Q: What does PET-OMat-S (machine-learned potential) give for rhombohedral Cu3AsSe3S (R3m, rhombohedral)?
A: The GH is 17.83 GPa, the Hill-averaged Young's modulus is 49.05 GPa, the highest phonon frequency at q = 0 for the cell used in the calculation is 282.2 cm-1, the ΔH_mix relative to Cu3AsS4 (P-43m) and Cu3AsSe4 (P-43m) is 4.312 meV per atom, the ν (Hill average) is 0.375 and the longitudinal wave speed cL in a polycrystal is 4.133 km s⁻¹.

Q: What does PET-OMat-S (machine-learned potential) give for tetragonal Ca2PtGaN (P4/mmm, tetragonal)?
A: The GH is 20.89 GPa, the Hill-averaged Young's modulus is 56.16 GPa, the C11 is 87.25 GPa, the C12 is 6.29 GPa, the C13 is 68.84 GPa and the C33 is 229.5 GPa.